Task: estimate the r²SCAN result for an O vacancy near the interface of orthorhombic HfO2(100) on amorphous Al2O3 (4.2 Å into the amorphous Al2O3 from interface 1, at a site bonded to 3 Al) (remark: one site in one model; not converged with the cell's size; a lower structure may be missing; the same calculation in HSE06 missed its lab check).
Answer: effective electron correlation energy, U_eff, of the defect in charge state +1 -0.25 eV